First-principles data

We ran TASK on substitutional Si on the C site near the SiO2/4H-SiC(11-20) interface (in 4H-SiC, 0.5 Å from interface 1, site coordinated by 4 Si) (remark: one site in one model; the same calculation in HSE06 missed its lab check) and found that its +2/0 CTL referenced to the 4H-SiC VBM is 0.53 eV.

We ran r2SCAN on interstitially incorporated C close to where the Al2O3 film meets the 4H-SiC(0001) substrate (1.1 Å into amorphous Al2O3 from interface 1 (Si face, (0001), of 4H-SiC), bonded to 1 Al + 2 O at charge +2 and to 3 Al + 1 O at charge -2) (remark: one site in one model; a metastable level in HSE06; includes a wider rearrangement of the stack; its depth differs with its charge; the same calculation in HSE06 missed its lab check) and found that its 0/-1 CTL referenced to the 4H-SiC VBM is 2.21 eV.